DFT results

first transition state for Ti-O bond cleavage by F⁻ in the TiO<sub>2</sub> cluster model Ti(OH)<sub>3</sub>-OTi(OH)<sub>3</sub> in water, 2 further explicit waters, etchant at 1 mol/L, a path on which the metal first binds the new group; at this point: Ti-F forms by B3LYP-D4/C-PCM → Ti–O(leaving group) distance 1.819 angstrom, unsigned wavenumber of the imaginary mode 129 cm^-1, r(Ti–F, forming) 2.684 angstrom, entering group–reaction centre–leaving group angle 83 degrees
the second transition state in the aqueous cleavage of the Ti-O bond of Ti(OH)3-OTi(OH)3 (a cluster model of TiO2) by F⁻, 4 further explicit waters, etchant at 1 mol/L, a path on which the metal first binds the new group; at this point: Ti-O breaks by B3LYP-D4/C-PCM → Ti–O(leaving group) distance 2.765 angstrom, unsigned wavenumber of the imaginary mode 60 cm^-1
second intermediate in the aqueous cleavage of the Ti-O bond of Ti(OH)3-OSi(OH)3 (a cluster model of a silicate of Ti) by H2O2 (keeping its O-O bond), 3 further explicit waters, etchant at 1 mol/L, a path on which the metal first binds the new group; at this point: with the bond whole and a new group other than water on the metal by B3LYP-D4/C-PCM → Ti–O(leaving group) distance 1.869 angstrom